Calculated properties

Q: What does DFT (r2SCAN) give for a Zn atom (neighbours O at 1.90, 1.94 and 2.01 Å; nearest metal Ga at 2.86 Å; 1.89 Å from the defect) at an O vacancy holding one H (charge 0; as H on metal; the missing O was bonded to 1 Ga and 2 Zn; nearest metals Ga at 1.6 Å, Zn at 1.9 Å, Zn at 1.9 Å, Zn at 2.9 Å and Ga at 3.2 Å) in a-Ga-Zn-O (cation ratio Ga:Zn = 1:5) (remark: a learned potential made the glass; it may ionize in a larger cell; this form is never the stable one in HSE06)?
A: The net s spin on the atom (in its PAW sphere) is 0.027 electrons, the net p spin on the atom (in its PAW sphere) is 0.033 electrons and the net d spin on the atom (in its PAW sphere) is 0.011 electrons.

Q: What does PBEsol on r²SCAN geometries give for one impact of a neutral 5 eV H atom on GaN(0001), with three Cl for every four top Ga atoms (incident along the normal, on a line that passes 1.42 Å from Cl 1.8 Å above the top and 0.16 Å from Ga 0.1 Å below the top, slab at 0 K, at the moment of the greatest force on the projectile) (remark: not checked against measurements; one trajectory, not a mean)?
A: The potential energy (relative to the slab at rest and the projectile far away) is 3.62 eV.

Task: estimate the DFT (r2SCAN) result for a Zn atom (bonded to 4 O; to 5 O without the defect; 3.70 Å from the defect) at an O vacancy holding two H (charge 0; as two H on metals; the missing O was bonded to 2 In and 2 Zn; nearest metals In at 2.0 Å, Zn at 2.0 Å, Zn at 2.2 Å, In at 2.7 Å and Ga at 3.3 Å) in melt-quenched amorphous InGaZnO4 (quench rate 3 K/ps) (remark: such values missed their lab check; a learned potential made the glass).
Answer: quadrupole coupling C_Q of ⁶⁷Zn 29.7 MHz and field-gradient asymmetry η 0.54

Q: What does ωB97X-D3(BJ) give for the gas-phase ligand exchange SiBr4 + SiH(CH3)3 → SiHBr3 + SiBr(CH3)3?
A: The reaction entropy at 298 K and 1 bar is 15.4 J/(mol K) and the zero-point contribution to the reaction enthalpy is 1.9 kJ/mol.

Q: What does ωB97M-V/SMD//B3LYP-D4 give for the aqueous cleavage of the Si-N bond of SiCl(OH)2-NHSiH3 (a cluster model of nitride with leftover Cl) by HF with H3PO4 (3 further explicit waters, etchant at 1 mol/L, its parts already together, associative path) (remark: this method missed its lab check)?
A: The Gibbs energy of the fourth intermediate relative to the separated reactants (adduct, 25 °C) is -12.2 kJ/mol, the Gibbs energy of the fifth transition state relative to the separated reactants (Si-N breaks, 25 °C) is 12.3 kJ/mol and the Gibbs energy of the product complex relative to the separated reactants (25 °C) is -36.8 kJ/mol.

Task: estimate the hybrid DFT (HSE06) result for S(N)–C(B) in zinc-blende boron nitride (charge +1, spin 1/2, about C3v symmetry, nucleus: S with 3 B at 1.77 Å and 1 C at 1.99 Å, part of the defect, 1.99 Å from the atom with the most spin) (remark: the isotropic part lacks core polarization).
Answer: principal ³³S hyperfine value (smallest in size) 141 MHz, principal ³³S hyperfine value (middle in size) 141 MHz and principal ³³S hyperfine value (largest in size) 190 MHz

Task: estimate the binary-encounter-Bethe (BEB) theory on G0W0 levels//ωB97X-D3(BJ) result for gaseous SnF(OH) (name: fluoro(hydroxo)tin) (remark: this method missed its lab check).
Answer: peak total electron-impact ionization cross section 6.94 Å²

Q: What does LAK on r²SCAN geometries give for an O atom (bonded to 1 In and 2 Ga; 3.63 Å from the defect) (the higher in coupling of 2 such) at an O vacancy (charge 0; the missing O was bonded to 3 Ga; nearest metals Ga at 1.4 Å, Ga at 1.6 Å, Ga at 2.8 Å, Ga at 3.2 Å and Ga at 3.4 Å) in a-In-Ga-O (cation ratio In:Ga = 1:5) (remark: such values missed their lab check; a learned potential made the glass)?
A: The quadrupole coupling C_Q of ¹⁷O is 4.94 MHz.

Q: What does LC-ωPBE-D3(BJ)/SMD//B3LYP-D4 give for the NH3-promoted aqueous-phase hydrolysis of the Si-O linkage in the Si(OSiH3)(OH)F-OSiH3 cluster representing SiO2 (3 further explicit waters, etchant at 1 mol/L, associative path) (remark: this method missed its lab check)?
A: The Gibbs energy of the reactant complex relative to the separated reactants (25 °C) is 2.4 kJ/mol, the Gibbs energy of the first transition state relative to the separated reactants (Si-O forms and H transfer, 25 °C) is 46.8 kJ/mol, the Gibbs energy of the intermediate relative to the separated reactants (adduct, 25 °C) is 5.2 kJ/mol, the Gibbs energy of the second transition state relative to the separated reactants (Si-O breaks, 25 °C) is 49.5 kJ/mol and the Gibbs energy of the product complex relative to the separated reactants (25 °C) is 10.4 kJ/mol.

Q: What does RPBE//r²SCAN+rVV10 give for the etch step (*O)3SiF + SF4(g) → (*O)2SiF2 + *OSF3 (SF4 breaking the Si-O back bond) on amorphous SiO2 surface bearing 4.1 OH per square nanometer (at the Si that starts bonded to F at 1.58, O at 1.60, O at 1.61 and O at 1.63 Å, whose 1.60 Å bond breaks, 1.45 nm² cell) (remark: not checked against measurements; one patch of a glass that a learned potential made; one site of one small amorphous model; the reference surface relaxed to a lower form; the surface is metastable, as it has a lower form)?
A: The reaction energy (from the separated reactants to the product, at the best site found) is -0.95 eV.

Q: What does r²SCAN ΔSCF on r²SCAN+rVV10 geometries give for a surface Co atom (bonded to 9 Co, and to C and Co of the adsorbate; level with the adsorbate-free surface's top heavy atom; one of 2 alike) beside intact adsorbed CoCp(CO)2 on clean Co(0001) surface (coverage 1.19 per nm²) (remark: its lab check passed, but had no case like this; its calibration, in a metal, may not carry over; about the mean of a spin-split line)?
A: The core-level Co 2p3/2 binding energy (from the Fermi level, calibrated to one measured line) is 778.35 eV.

Task: estimate the r²SCAN+rVV10 with HSE06 band edges result for P(Ga) in AlGaSb2 (P-4m2) (an ordered alloy, in the growth that favours it most, with chemical potentials relative to the elements of -0.98 eV for P and -0.41 eV for Ga) (remark: not checked against measurements).
Answer: formation energy with Fermi level at valence band top (charge +2) 1.83 eV, formation energy with Fermi level at valence band top (charge +1) 2.08 eV, formation energy with Fermi level at valence band top (charge 0) 2.68 eV, formation energy with Fermi level at valence band top (charge -2) 5.42 eV and formation energy with Fermi level in mid gap 2.62 eV